Simulation summary

Task: estimate the r2SCAN meta-GGA result for HfMo3N4 in P2/m (+2.25% shear strain between [001] and [010]).
Answer: average nearest-neighbor distance ⟨d_NN⟩ 2.178 Å, minimum first-shell coordination distance d_min of Mo 2.173 Å and distance from molybdenum to the furthest atom in its first coordination sphere 2.231 Å